First-principles data

Sc3AsS2(10-10) surface (P-3m1, #164), 12.9 Å film
functional: optB86b-vdW
density of electronic states g(E) within roughly 0.2 eV on either side of the Fermi level: 0.513 states/eV per atom